Simulation summary

La_Hf–V_O pair at the 180° domain wall lying in the (100) plane of the polar o-phase (Pca2₁) of HfO2, with the tetragonal pattern kept and the polar layers in register, charge +1, defect at (0, 0, 0) and (0.25, -0.25, -0.25) of the non-polar parent's cell, 3-fold O site, one defect per 51 Å² of wall by r²SCAN on r²SCAN+rVV10 geometries (remark: not checked against measurements; the wall slides freely from some places; the fixed cell favours places midway through a step; the wall is held partway through a step, so it depends on the defects' spacing; uncorrected for its images' field, which can attract the wall) -> defect–wall interaction energy, with attraction counted as positive 0.119 eV
polar orthorhombic Pca2₁ Hf0.5Zr0.5O2 with an O vacancy at the 180° domain wall on (110), with the tetragonal pattern reversed and the polar layers in register, cations ordered in planes that alternate along c, charge +2, defect at (0.25, 0.25, 0.25) of the non-polar parent's cell, 4-fold O site, one defect per 74 Å² of wall by LDA on r²SCAN+rVV10 geometries (remark: not checked against measurements; uncorrected for its images' field, which can attract the wall) -> defect–wall interaction energy, with attraction counted as positive -0.029 eV, magnitude of the defect energy difference between the two domains 0.156 eV